{"compound": "HF2⁻-induced Si–Si cleavage of SiF3-Si(OH)3 in water (cluster model for Si)", "system": "explicit solvation by 3 further H2O, 1 mol dm⁻³ etchant, by an associative mechanism", "method": "ωB97M-V/SMD//B3LYP-D4", "remark": "this method missed its lab check; the change with temperature is unreliable", "Δ‡G at 80 °C (greatest increase from the reactants or any preceding local minimum) [kJ/mol]": 48.2, "log10(k_Eyring/s⁻¹) per bond at 80 °C with 1 mol/L etchant": 5.7}
{"compound": "NH3-facilitated splitting of the Si–N linkage of Si(NH2)2(OH)-N(SiH3)2 (a molecular model of silicon nitride) by water in aqueous media", "system": "explicit solvation by 3 further H2O, 1 mol dm⁻³ etchant, by an associative mechanism", "method": "ωB97M-V/SMD//B3LYP-D4", "remark": "this method missed its lab check; the change with temperature is unreliable; probably overstates the barrier, as another protonated group would leave first; ωB97M-V's Si-N barriers are far below those from measured etch rates", "effective activation Gibbs energy at 80 °C (maximum rise above the lowest preceding minimum, reactants and off-path minima included) [kJ/mol]": 88.6, "log10(k_Eyring/s⁻¹) per bond at 80 °C with 1 mol/L etchant": -0.2}
{"compound": "attack of HF2⁻, accompanied by NH4⁺, that cleaves the Ge–Si bond of Ge(SiH3)3-SiH3 (a molecular model of SiGe) in water", "system": "3 additional explicit water molecules, 1 M preassociated etchant, direct pathway without adduct formation", "method": "ωB97M-V/SMD//B3LYP-D4", "remark": "this method missed its lab check; the change with temperature is unreliable; ωB97M-V's barriers for Ge and SiGe are far above those from measured etch rates", "Δ‡G at 80 °C (greatest increase from the reactants or any preceding local minimum) [kJ/mol]": 192.5, "log10(k_Eyring/s⁻¹) per bond at 80 °C with 1 mol/L pre-associated etchant": -15.6}
{"compound": "Sc–O bond cleavage in ScF2(H2O)-OSc(OH)2(H2O) (a cluster model of Sc2O3) by H2O2 in aqueous solution with the reagent's O–O bond left intact", "system": "extra explicit waters: 3, etchant: 1 M, path: new group binds to the metal first", "method": "ωB97M-V/SMD//B3LYP-D4", "remark": "this method missed its lab check; the change with temperature is unreliable; the metal has fewer neighbors than in many solids, so may react far more easily than its film; the metal may hold too few waters; ωB97M-V's barriers on metals are below measured ones; forms with a further bridge, which can be much lower, were left out", "Δ‡G at 80 °C (greatest increase from the reactants or any preceding local minimum) [kJ/mol]": 51.4, "log10(k_Eyring/s⁻¹) per bond at 80 °C with 1 mol/L etchant": 5.3}
{"compound": "solution-phase oxidation by ClO⁻ of the Si–Ge linkage in SiH(GeH3)2–GeH3 (a cluster mimicking SiGe, with water as solvent)", "system": "explicit solvation by 3 extra waters, 1 molar etchant, oxidation in more than one elementary step", "method": "ωB97M-V/SMD//B3LYP-D4", "remark": "this method missed its lab check; the change with temperature is unreliable; only the oxidant's O transfer was searched, and its Cl transfer may be much faster; ωB97M-V's barriers for Ge and SiGe are far above those from measured etch rates", "Δ‡G at 80 °C (greatest increase from the reactants or any preceding local minimum) [kJ/mol]": 76.1, "log10(k_Eyring/s⁻¹) per bond at 80 °C with 1 mol/L etchant": 1.6}
{"compound": "aqueous cleavage of the Si-C bond of SiF3-C6H5 (a cluster model of a low-k film, as made or after a plasma) by acid hydrolysis with H3O⁺", "system": "explicit solvation by 3 further H2O, 1 mol dm⁻³ etchant, by an associative mechanism", "method": "ωB97M-V/SMD//B3LYP-D4", "remark": "this method missed its lab check; the change with temperature is unreliable; probably too high, as the hydronium must stay beside the bond", "Δ‡G at 80 °C (greatest increase from the reactants or any preceding local minimum) [kJ/mol]": 159.9, "log10(k_Eyring/s⁻¹) per bond at 80 °C with 1 mol/L etchant": -10.8, "Δ‡G at 160 °C (greatest increase from the reactants or any preceding local minimum) [kJ/mol]": 177.1, "log10(k_Eyring/s⁻¹) per bond at 160 °C with 1 mol/L etchant": -8.4}
{"compound": "Al-Sb bond breaking by HCl(aq) in AlSb modeled as an AlCl2(H2O)-SbH2 cluster", "system": "3 additional explicit water molecules, 1 M preassociated etchant, direct pathway without adduct formation", "method": "ωB97M-V/SMD//B3LYP-D4", "remark": "this method missed its lab check; the change with temperature is unreliable; the metal has fewer neighbors than in many solids, so may react far more easily than its film; the metal may hold too few waters; ωB97M-V's barriers on metals are below measured ones", "Δ‡G at 80 °C (greatest increase from the reactants or any preceding local minimum) [kJ/mol]": 64.1, "log10(k_Eyring/s⁻¹) per bond at 80 °C with 1 mol/L pre-associated etchant": 3.4}
{"compound": "aqueous-phase H3PO4 attack cleaving the Ti–N linkage of the Ti(OH)3-NH2 cluster representing an oxidized titanium nitride surface", "system": "extra explicit waters: 3, etchant: 1 M, path: new group binds to the metal first", "method": "ωB97M-V/SMD//B3LYP-D4", "remark": "this method missed its lab check; the change with temperature is unreliable; the metal has fewer neighbors than in many solids, so may react far more easily than its film; the metal may hold too few waters; ωB97M-V's barriers on metals are below measured ones", "Δ‡G at 80 °C (greatest increase from the reactants or any preceding local minimum) [kJ/mol]": 43.2, "log10(k_Eyring/s⁻¹) per bond at 80 °C with 1 mol/L etchant": 6.5, "Δ‡G at 160 °C (greatest increase from the reactants or any preceding local minimum) [kJ/mol]": 42.4, "log10(k_Eyring/s⁻¹) per bond at 160 °C with 1 mol/L etchant": 7.8}
{"compound": "the aqueous cleavage of the Si-O bond of Si(NH2)2(OH)-OSiH3 (a cluster model of silicon oxynitride) by HF with HCl", "system": "3 further explicit waters, etchant at 1 mol/L, its parts already together, associative path", "method": "ωB97M-V/SMD//B3LYP-D4", "remark": "this method missed its lab check; the change with temperature is unreliable; probably overstates the barrier, as another protonated group would leave first; another path, with a much lower barrier, may be taken instead", "Δ‡G at 80 °C (greatest increase from the reactants or any preceding local minimum) [kJ/mol]": 29.6, "log10(k_Eyring/s⁻¹) per bond at 80 °C with 1 mol/L pre-associated etchant": 8.5}
{"compound": "aqueous cleavage of the Si-As bond of SiH2(OH)-AsH2 (a cluster model of arsenic-doped silicon) by water (helped by H3PO4)", "system": "3 additional explicit water molecules, 1 M etchant, direct pathway without adduct formation", "method": "ωB97M-V/SMD//B3LYP-D4", "remark": "this method missed its lab check; the change with temperature is unreliable", "Δ‡G at 80 °C (greatest increase from the reactants or any preceding local minimum) [kJ/mol]": 94.2, "log10(k_Eyring/s⁻¹) per bond at 80 °C with 1 mol/L etchant": -1.1, "Δ‡G at 160 °C (greatest increase from the reactants or any preceding local minimum) [kJ/mol]": 109.9, "log10(k_Eyring/s⁻¹) per bond at 160 °C with 1 mol/L etchant": -0.3}
{"compound": "aqueous cleavage of the Sn-O bond of Sn(CH3)2(OH)-OSn(OH)2CH3 (a cluster model of a tin-oxo resist) by H2O2 (keeping its O-O bond)", "system": "extra explicit waters: 3, etchant: 1 M, path: new group binds to the metal first", "method": "ωB97M-V/SMD//B3LYP-D4", "remark": "this method missed its lab check; the change with temperature is unreliable; rough, as its top isn't a saddle; the metal has fewer neighbors than in many solids, so may react far more easily than its film; the metal may hold too few waters; ωB97M-V's barriers on metals are below measured ones; forms with a further bridge, which can be much lower, were left out", "Δ‡G at 80 °C (greatest increase from the reactants or any preceding local minimum) [kJ/mol]": 25.7, "log10(k_Eyring/s⁻¹) per bond at 80 °C with 1 mol/L etchant": 9.1}
{"compound": "reaction of GeH3–SiH3 (model compound for SiGe) with HF and the H3O⁺ ion that cleaves the Ge–Si linkage in water", "system": "3 additional explicit water molecules, 1 M preassociated etchant, direct pathway without adduct formation", "method": "ωB97M-V/SMD//B3LYP-D4", "remark": "this method missed its lab check; the change with temperature is unreliable; ωB97M-V's barriers for Ge and SiGe are far above those from measured etch rates", "Δ‡G at 80 °C (greatest increase from the reactants or any preceding local minimum) [kJ/mol]": 199.6, "log10(k_Eyring/s⁻¹) per bond at 80 °C with 1 mol/L pre-associated etchant": -16.7}
{"compound": "HF2⁻ attack on a SiH2(GeH3)-GeH3 cluster representing SiGe with Si–Ge bond rupture in aqueous medium", "system": "no further explicit waters, etchant at 1 mol/L, associative path", "method": "ωB97M-V/SMD//B3LYP-D4", "remark": "this method missed its lab check; the change with temperature is unreliable; with so few waters the barrier may be far off; ωB97M-V's barriers for Ge and SiGe are far above those from measured etch rates", "Δ‡G at 80 °C (greatest increase from the reactants or any preceding local minimum) [kJ/mol]": 68.1, "log10(k_Eyring/s⁻¹) per bond at 80 °C with 1 mol/L etchant": 2.8}
{"compound": "OH⁻-induced splitting of the Ta–N bond in the oxidized tantalum nitride surface model TaO(OH)2-NHTaO(OH)2 under aqueous conditions", "system": "with 3 extra water molecules treated explicitly, 1 mol L⁻¹ etchant, via hydrolysis", "method": "ωB97M-V/SMD//B3LYP-D4", "remark": "this method missed its lab check; the change with temperature is unreliable; the metal has fewer neighbors than in many solids, so may react far more easily than its film; the metal may hold too few waters; ωB97M-V's barriers on metals are below measured ones; forms with a further bridge, which can be much lower, were left out", "Δ‡G at 80 °C (greatest increase from the reactants or any preceding local minimum) [kJ/mol]": 41.9, "log10(k_Eyring/s⁻¹) per bond at 80 °C with 1 mol/L etchant": 6.7}
{"compound": "the aqueous cleavage of the Si-O bond of Si(OH)F2-OSiH3 (a cluster model of SiO2) by HF", "system": "6 further explicit waters, etchant at 1 mol/L, associative path", "method": "ωB97M-V/SMD//B3LYP-D4", "remark": "this method missed its lab check; the change with temperature is unreliable", "Δ‡G at 80 °C (greatest increase from the reactants or any preceding local minimum) [kJ/mol]": 44.9, "log10(k_Eyring/s⁻¹) per bond at 80 °C with 1 mol/L etchant": 6.2}
{"compound": "aqueous cleavage of the Si-O bond of Si(OH)-O at a corner of the cube Si8O12, whose other corners bear H (a cluster model of SiO2) by HF2⁻", "system": "explicit solvation by 3 further H2O, 1 mol dm⁻³ etchant, by an associative mechanism", "method": "ωB97M-V/SMD//B3LYP-D4", "remark": "this method missed its lab check; the change with temperature is unreliable", "Δ‡G at 80 °C (greatest increase from the reactants or any preceding local minimum) [kJ/mol]": 63.2, "log10(k_Eyring/s⁻¹) per bond at 80 °C with 1 mol/L etchant": 3.5}
{"compound": "aqueous cleavage of the Si-N bond of the silicon oxynitride cluster model Si(OSiH3)(NH2)2-NHSiH3 by HF with HCl", "system": "explicit solvation by 3 extra waters, 1 molar etchant in preassociated form, associative channel", "method": "ωB97M-V/SMD//B3LYP-D4", "remark": "this method missed its lab check; the change with temperature is unreliable; probably overstates the barrier, as another protonated group would leave first; ωB97M-V's Si-N barriers are far below those from measured etch rates", "Δ‡G at 80 °C (greatest increase from the reactants or any preceding local minimum) [kJ/mol]": 35.6, "log10(k_Eyring/s⁻¹) per bond at 80 °C with 1 mol/L pre-associated etchant": 7.6}
{"compound": "H3PO4-promoted hydrolysis of the boron–nitrogen bond of B(NH2)(OH)-NHB(NH2)2, a cluster model of BN, in water", "system": "explicit solvation by 3 further H2O, 1 mol dm⁻³ etchant, by an associative mechanism", "method": "ωB97M-V/SMD//B3LYP-D4", "remark": "this method missed its lab check; the change with temperature is unreliable; probably overstates the barrier, as another protonated group would leave first", "Δ‡G at 80 °C (greatest increase from the reactants or any preceding local minimum) [kJ/mol]": 44.7, "log10(k_Eyring/s⁻¹) per bond at 80 °C with 1 mol/L etchant": 6.3, "Δ‡G at 160 °C (greatest increase from the reactants or any preceding local minimum) [kJ/mol]": 63.3, "log10(k_Eyring/s⁻¹) per bond at 160 °C with 1 mol/L etchant": 5.3}
{"compound": "aqueous cleavage of the Si-O bond of SiF-O at a bridgehead of the cage Si(OSiH2O)3SiH (a cluster model of SiO2) by H3PO4", "system": "explicit solvation by 3 further H2O, 1 mol dm⁻³ etchant, by an associative mechanism", "method": "ωB97M-V/SMD//B3LYP-D4", "remark": "this method missed its lab check; the change with temperature is unreliable", "Δ‡G at 80 °C (greatest increase from the reactants or any preceding local minimum) [kJ/mol]": 74.1, "log10(k_Eyring/s⁻¹) per bond at 80 °C with 1 mol/L etchant": 1.9, "Δ‡G at 160 °C (greatest increase from the reactants or any preceding local minimum) [kJ/mol]": 92.5, "log10(k_Eyring/s⁻¹) per bond at 160 °C with 1 mol/L etchant": 1.8}
{"compound": "OH⁻ attack on a SiF3-OSiH3 cluster representing SiO2 with Si–O bond rupture in aqueous medium", "system": "explicit solvation by 4 further H2O, 1 mol dm⁻³ etchant, by an associative mechanism", "method": "ωB97M-V/SMD//B3LYP-D4", "remark": "this method missed its lab check; the change with temperature is unreliable", "Δ‡G at 80 °C (greatest increase from the reactants or any preceding local minimum) [kJ/mol]": 68.0, "log10(k_Eyring/s⁻¹) per bond at 80 °C with 1 mol/L etchant": 2.8}
{"compound": "aqueous reaction of the HF2⁻ anion with Zn(OH)(H2O)2-OGa(OH)2(H2O) (a model cluster for oxides of In, Ga, Zn or Sn, including IGZO and ITO) that breaks the Zn-O bond", "system": "extra explicit waters: 3, etchant: 1 M, path: new group binds to the metal first", "method": "ωB97M-V/SMD//B3LYP-D4", "remark": "this method missed its lab check; the change with temperature is unreliable; another path, with a much lower barrier, may be taken instead; rough, as its top isn't a saddle; the metal has fewer neighbors than in many solids, so may react far more easily than its film; the metal may hold too few waters; ωB97M-V's barriers on metals are below measured ones; forms with a further bridge, which can be much lower, were left out", "Δ‡G at 80 °C (greatest increase from the reactants or any preceding local minimum) [kJ/mol]": 26.4, "log10(k_Eyring/s⁻¹) per bond at 80 °C with 1 mol/L etchant": 9.0}
{"compound": "the aqueous cleavage of the Si-N bond of SiF3-NHCH3 (a cluster model of SiCN) by OH⁻", "system": "3 further explicit waters, etchant at 1 mol/L, associative path", "method": "ωB97M-V/SMD//B3LYP-D4", "remark": "this method missed its lab check; the change with temperature is unreliable; ωB97M-V's Si-N barriers are far below those from measured etch rates", "Δ‡G at 80 °C (greatest increase from the reactants or any preceding local minimum) [kJ/mol]": 47.5, "log10(k_Eyring/s⁻¹) per bond at 80 °C with 1 mol/L etchant": 5.8}
{"compound": "breaking of the Hf-O bond by H3PO4(aq) in hafnium silicate modeled as the cluster Hf(OSiH3)2(OH)-OSiH3", "system": "extra explicit waters: 3, etchant: 1 M, path: new group binds to the metal first", "method": "ωB97M-V/SMD//B3LYP-D4", "remark": "this method missed its lab check; the change with temperature is unreliable; the metal has fewer neighbors than in many solids, so may react far more easily than its film; the metal may hold too few waters; ωB97M-V's barriers on metals are below measured ones; forms with a further bridge, which can be much lower, were left out", "Δ‡G at 80 °C (greatest increase from the reactants or any preceding local minimum) [kJ/mol]": 57.8, "log10(k_Eyring/s⁻¹) per bond at 80 °C with 1 mol/L etchant": 4.3, "Δ‡G at 160 °C (greatest increase from the reactants or any preceding local minimum) [kJ/mol]": 59.1, "log10(k_Eyring/s⁻¹) per bond at 160 °C with 1 mol/L etchant": 5.8}
{"compound": "the aqueous cleavage of the Si-O bond of Si(CH2CH2CF3)(CH3)2-OSiH3 (a cluster model of a silylated oxide or low-k film) by water (helped by H3PO4)", "system": "3 further explicit waters, etchant at 1 mol/L, direct path with no adduct", "method": "ωB97M-V/SMD//B3LYP-D4", "remark": "this method missed its lab check; the change with temperature is unreliable", "Δ‡G at 80 °C (greatest increase from the reactants or any preceding local minimum) [kJ/mol]": 114.2, "log10(k_Eyring/s⁻¹) per bond at 80 °C with 1 mol/L etchant": -4.0, "Δ‡G at 160 °C (greatest increase from the reactants or any preceding local minimum) [kJ/mol]": 131.8, "log10(k_Eyring/s⁻¹) per bond at 160 °C with 1 mol/L etchant": -2.9}
{"compound": "breaking of the Ti-O bond by HF(aq) in titanium silicate modeled as the cluster TiF3-OSi(OH)3", "system": "extra explicit waters: 3, etchant: 1 M, path: new group binds to the metal first", "method": "ωB97M-V/SMD//B3LYP-D4", "remark": "this method missed its lab check; the change with temperature is unreliable; the metal has fewer neighbors than in many solids, so may react far more easily than its film; the metal may hold too few waters; ωB97M-V's barriers on metals are below measured ones; forms with a further bridge, which can be much lower, were left out", "Δ‡G at 80 °C (greatest increase from the reactants or any preceding local minimum) [kJ/mol]": 42.1, "log10(k_Eyring/s⁻¹) per bond at 80 °C with 1 mol/L etchant": 6.6}
{"compound": "aqueous cleavage of the Si-Si bond of SiH3-SiH3 (a cluster model of silicon) by F⁻", "system": "explicit solvation by 4 further H2O, 1 mol dm⁻³ etchant, by an associative mechanism", "method": "ωB97M-V/SMD//B3LYP-D4", "remark": "this method missed its lab check; the change with temperature is unreliable; rough, as its top isn't a saddle", "Δ‡G at 80 °C (greatest increase from the reactants or any preceding local minimum) [kJ/mol]": 90.0, "log10(k_Eyring/s⁻¹) per bond at 80 °C with 1 mol/L etchant": -0.4}
{"compound": "Si–N bond cleavage in the silicon nitride cluster model Si(NH2)F2-N(SiH3)2 by F⁻ with NH4⁺ in aqueous solution", "system": "explicit solvation by 3 extra waters, 1 molar etchant in preassociated form, associative channel", "method": "ωB97M-V/SMD//B3LYP-D4", "remark": "this method missed its lab check; the change with temperature is unreliable; probably overstates the barrier, as another protonated group would leave first; counts from a minimum that may not be reached; ωB97M-V's Si-N barriers are far below those from measured etch rates", "effective activation Gibbs energy at 80 °C (maximum rise above the lowest preceding minimum, reactants and off-path minima included) [kJ/mol]": 43.1, "log10(k_Eyring/s⁻¹) per bond at 80 °C with 1 mol/L pre-associated etchant": 6.5}
{"compound": "aqueous-phase hydrolysis of the Si-O linkage by H3O⁺ in the Si(CH3)2(OH)-OH cluster representing a low-κ organosilicate dielectric", "system": "explicit solvation by 3 further H2O, 1 mol dm⁻³ etchant, by an associative mechanism", "method": "ωB97M-V/SMD//B3LYP-D4", "remark": "this method missed its lab check; the change with temperature is unreliable; probably too high, as the hydronium must stay beside the bond", "Δ‡G at 80 °C (greatest increase from the reactants or any preceding local minimum) [kJ/mol]": 84.5, "log10(k_Eyring/s⁻¹) per bond at 80 °C with 1 mol/L etchant": 0.4, "Δ‡G at 160 °C (greatest increase from the reactants or any preceding local minimum) [kJ/mol]": 99.9, "log10(k_Eyring/s⁻¹) per bond at 160 °C with 1 mol/L etchant": 0.9}
{"compound": "the aqueous cleavage of the Ga-O bond of GaCl2(H2O)-OGa(OH)2(H2O) (a cluster model of Ga2O3) by water", "system": "3 further explicit waters, in pure water, hydrolysis", "method": "ωB97M-V/SMD//B3LYP-D4", "remark": "this method missed its lab check; the change with temperature is unreliable; the metal has fewer neighbors than in many solids, so may react far more easily than its film; the metal may hold too few waters; ωB97M-V's barriers on metals are below measured ones; forms with a further bridge, which can be much lower, were left out", "Δ‡G at 80 °C (greatest increase from the reactants or any preceding local minimum) [kJ/mol]": 36.0, "decadic logarithm of the Eyring–Polanyi rate per bond in s⁻¹ at 80 °C in neat water": 7.5, "Δ‡G at 160 °C (greatest increase from the reactants or any preceding local minimum) [kJ/mol]": 52.5, "decadic logarithm of the Eyring–Polanyi rate per bond in s⁻¹ at 160 °C in neat water": 6.6}